{"compound": "Ga3Li", "space_group": "Pm-3m, no. 221", "system": "in the LiAl3 lattice", "method": "DFT-PBEsol", "remark": "doubtful", "mean carrier speed at the Fermi energy [10⁵ m/s]": 12.58}
{"compound": "TiS (titanium monosulphide)", "space_group": "P-6m2, no. 187", "method": "BLYP", "mean carrier speed at the Fermi energy [10⁵ m/s]": 2.365}
{"compound": "HfTaReZn", "space_group": "F-43m", "method": "DFT-r2SCAN", "mean carrier speed at the Fermi energy [10⁵ m/s]": 3.327}
{"compound": "CoCdO2", "space_group": "R-3m, no. 166", "system": "(0001) biaxial strain, ε = +2.4%", "method": "DFT-PBEsol", "mean carrier speed at the Fermi energy [10⁵ m/s]": 0.693, "electron spin polarization in an energy window around E_F [%]": -98.52, "largest on-site spin moment [Bohr magnetons]": 2.522}
{"compound": "GaInNSb", "space_group": "P3m1, no. 156", "method": "DFT (LDA)", "remark": "doubtful", "mean carrier speed at the Fermi energy [10⁵ m/s]": 4.349}
{"compound": "CoFe", "space_group": "Pm-3m, no. 221", "system": "in the FePd lattice", "observed": "unstrained CoFe (Pm-3m): ordered moment = 2.9 μB (for Fe)", "method": "SCAN", "mean carrier speed at the Fermi energy [10⁵ m/s]": 8.257, "largest on-site spin moment [Bohr magnetons]": 3.162}
{"compound": "ordered TiSi0.5Ge0.5", "space_group": "P-6m2, no. 187", "system": "(0001) biaxial strain, ε = -0.8%", "method": "DFT-r2SCAN", "mean carrier speed at the Fermi energy [10⁵ m/s]": 3.952, "E_strained − E_unstrained [meV atom⁻¹]": 1.021, "half-trace of the in-plane stress tensor (compression negative) [GPa]": -1.121}
{"compound": "ScNbH2", "space_group": "Pmmm", "system": "+0.8% uniaxial strain along [100]", "method": "DFT-PBEsol", "remark": "doubtful", "mean carrier speed at the Fermi energy [10⁵ m/s]": 3.197}